Calculated properties

Within PET-OMat-S (machine-learned potential), Si3GeN4 (Pm) is found to have an isotropic aggregate VS of 5.026 km/s and a Debye temperature from elastic constants of 698.9 K.
monoclinic In2Sc3Te6Tl (C2/m) was studied in DFT-HSE06, where its isotropic aggregate VS equals 1.922 km/s and its Debye temperature from elastic constants equals 201.3 K.
orthorhombic Co3GaHf3In2Ni3 (Imm2) was studied in PET-OMat-S (machine-learned potential), where its isotropic aggregate VS equals 2.223 km/s and its Debye temperature from elastic constants equals 301.9 K.
Ru2Co3Ag (P4/mmm) was studied in DFT-HSE06 (remark: doubtful: it relaxed to a cell whose proportions differ from the given one's by over 8%), where its isotropic aggregate VS equals 2.531 km/s and its Debye temperature from elastic constants equals 350.4 K.
orthorhombic Cd2MgSeTe2 (Imm2) was studied in DFT (LDA), where its isotropic aggregate VS equals 1.682 km/s and its Debye temperature from elastic constants equals 180.8 K.
Within DFT-PBEsol, monoclinic Mg3S2Se2Te2Zn3 (C2) is found to have an isotropic aggregate VS of 2.215 km/s and a Debye temperature from elastic constants of 253.2 K.
Within DFT-PBEsol, tetragonal AlRu3TaZn (I4/mmm) is found to have an isotropic aggregate VS of 3.088 km/s and a Debye temperature from elastic constants of 425.9 K.
Within DFT-HSE06, orthorhombic CdCu4MgO6 (Pmm2) is found to have an isotropic aggregate VS of 2.783 km/s and a Debye temperature from elastic constants of 416.2 K.
monoclinic Cd4SSe3Te2Zn2 (C2) was studied in Stillinger-Weber (force field), where its isotropic aggregate VS equals 2.125 km/s and its Debye temperature from elastic constants equals 234.8 K.
monoclinic CaMg5Se6 (Cm) was studied in MACE-MPA-0 (machine-learned potential), where its isotropic aggregate VS equals 2.196 km/s and its Debye temperature from elastic constants equals 241.2 K.
Within DFT-PBEsol, monoclinic CdHg2MgS4 (Cm) is found to have an isotropic aggregate VS of 1.709 km/s and a Debye temperature from elastic constants of 197.8 K.
monoclinic CrGaNb2O8 (C2/m) was studied in DFT-PBEsol, where its isotropic aggregate VS equals 2.987 km/s and its Debye temperature from elastic constants equals 427.9 K.
Within MACE-MPA-0 (machine-learned potential), monoclinic Ag4AuSn (C2) is found to have an isotropic aggregate VS of 1.323 km/s and a Debye temperature from elastic constants of 166.9 K.
orthorhombic Ge4NbTi4Zr3 (Amm2) was studied in PET-OMat-S (machine-learned potential), where its isotropic aggregate VS equals 3.157 km/s and its Debye temperature from elastic constants equals 401.7 K.
Zn3Ag5Al4 (Cm) was studied in DFT-PBEsol, where its isotropic aggregate VS equals 2.603 km/s and its Debye temperature from elastic constants equals 346.6 K.
monoclinic SScSeY (Pm) was studied in MACE-MPA-0 (machine-learned potential), where its isotropic aggregate VS equals 3.241 km/s and its Debye temperature from elastic constants equals 386.2 K.